amorphous N-Si (42.9 at.% Si, balance N), zirconium dopant on a silicon site, site average | DFT-HSE06 (remark: this method failed its lab check in oxides; a learned potential made the glass; the carrier often lies away from the defect) | charge-state transition level (+1/0) referenced to the VBM 0.34 eV | donor ionization energy (+1/0) 3.87 eV
amorphous Zr2Al2O7, Pb on Al's site, mean over sites | DFT-HSE06 (remark: this method failed its lab check; a learned potential made the glass) | charge-state transition level (+1/0) referenced to the VBM 2.66 eV | donor ionization energy (+1/0) 2.61 eV | acceptor ionization energy (0/-1) 1.88 eV | charge-state transition level (0/-1) under the CBM 3.39 eV | charge-state transition level (+1/-1) referenced to the VBM 2.27 eV | charge-state transition level (+1/-1) under the CBM 3.00 eV
amorphous MgAl2O4, H on O's site, mean over sites | DFT-HSE06 (remark: this method failed its lab check; a learned potential made the glass; often metastable) | charge-state transition level (+1/0) referenced to the VBM 4.93 eV | donor ionization energy (+1/0) 0.24 eV
amorphous O0.6Sc0.4, fluorine interstitial defect, site average | DFT-r2SCAN (remark: the same calculation in HSE06 failed its lab check; a learned potential made the glass) | acceptor ionization energy (0/-1) 0.29 eV